When the F-transfer step from adsorbed CF3 to the Ir(211) surface, CF3* → CF2* + F* is calculated with rev-vdW-DF2, the length of the breaking F-C bond in the transition state is 1.75 angstrom, the ν_imag of the transition state (magnitude, slab frozen) is 268 cm⁻¹, the net charge on the adsorbate at the saddle point (Bader partitioning) is -0.44 e and the zero-point energy correction to the forward activation energy is -0.03 eV.
When the reaction CF3* → CF2* + F* on Ru(0001) is calculated with rev-vdW-DF2, the length of the breaking F-C bond in the transition state is 1.83 angstrom, the ν_imag of the transition state (magnitude, slab frozen) is 281 cm⁻¹, the net charge on the adsorbate at the saddle point (Bader partitioning) is -0.59 e and the zero-point energy correction to the forward activation energy is -0.03 eV.